Computed values

ligand-dissociation step Ru(cyclo[C(CHCH3)CHCHCHCHCH])* ⟶ Ru* + cyclo[C(CHCH3)CHCHCHCHCH]* at the Ru(10-11) surface by optB88-vdW//rev-vdW-DF2 (remark: this method puts whole depositions too far uphill) -> ΔrE for separately adsorbed species -0.23 eV
CH3* dissociation to CH2* + H* at the (110) surface of tungsten by optB88-vdW//rev-vdW-DF2 (remark: not checked against measurements) -> ΔrE for separately adsorbed species -0.39 eV